1. rutile SnO₂, Au_{Sn}, net spin 0 μB at charge +1 and 1 μB at charge 0: DD-r²SCAN + one-dimensional multiphonon theory with HSE06 coupling (remark: other routes probably dominate; such values missed their lab check badly, and real capture can be far faster) direct multiphonon capture cross-section at 300 K (hole capture at charge 0) 2.6e-22 cm²
2. an O vacancy with added F near the interface of monoclinic HfO2(001) on amorphous SiO2, 0.7 Å into the monoclinic HfO2 from interface 1: r²SCAN (remark: one site in one model; not checked against measurements) binding energy (positive if bound) relative to interstitial F 3.4 Å into the monoclinic HfO2 (Fermi level at the VBM of monoclinic HfO2) 3.43 eV, binding energy (positive if bound) relative to interstitial F 3.4 Å into the monoclinic HfO2 (Fermi level at mid-gap of monoclinic HfO2) 3.43 eV
3. [Ti(C₂H₄NO₂)(OH)(H₂O)₃]2+ in water, distorted octahedral, singlet, ligand bound by 1 O on N and 1 carbonyl O, protonated at amide N; ligand, in any protonation state: acetohydroxamate: B3LYP-D4/C-PCM with no outer waters bond length from Ti to the ligand's O on N 1.914 Å, bond length from Ti to the ligand's carbonyl O 2.036 Å, bond length from Ti to hydroxide 1.753 Å, shortest bond length from Ti to water 2.057 Å, longest bond length from Ti to water 2.086 Å
4. hydroxylated α-cristobalite SiO₂(101) (single silanols, 4.9 OH/nm²), surface O atom (bonded to H and Si, and to Mg of the adsorbate; level with the adsorbate-free surface's top heavy atom) beside the adsorbed product of the step O-Mg(EtCp)* + O3 → O-Mg(EtCpO3)* (earlier: Mg(EtCp)2 binds at O-H and loses EtCp as EtCpH), coverage 0.61 per nm²: r²SCAN ΔSCF on r²SCAN+rVV10 geometries (remark: its lab check passed, but had no case like this; the product may have lower forms) core-level O 1s binding energy (from the vacuum level of the adsorbate-free surface, calibrated to one measured line) 539.80 eV, core-level O 1s binding-energy shift (relative to the substrate's own line) 1.83 eV, initial-state part of the O 1s shift (relative to the substrate's own line) 1.33 eV, final-state (screening) part of the O 1s shift (relative to the substrate's own line) 0.50 eV